First-principles data

1. baddeleyite-type TiO2 with 3 Hf for Ti in 8 formula units, single quasi-random supercell, zero stress: r²SCAN+rVV10 (remark: not checked against measurements; these methods wrongly put other TiO2 phases below rutile; the baddeleyite-type cell's phonons weren't tested) relative energy (rutile = 0) -13.2 meV per formula unit
2. LaPdIn2 (Cmcm), r2SCAN-relaxed structure, a < c < b: LAK + Boltzmann transport with a constant mean free path (remark: the same calculation in r2SCAN missed its lab check; a component's sign depends on the scattering that is assumed) ordinary RH (B ∥ a, B → 0, 295 K) 1.74 ×10⁻¹⁰ m³/C, ordinary low-field Hall coefficient RH for B ∥ b at 295 K (negative for electrons) 3.65 ×10⁻¹⁰ m³/C, ordinary Hall resistivity per unit field ρH/B at 295 K for weak B along c (negative for electron-like conduction) -0.061 ×10⁻¹⁰ m³/C, orientationally averaged weak-field ordinary Hall coefficient at 295 K 1.78 ×10⁻¹⁰ m³/C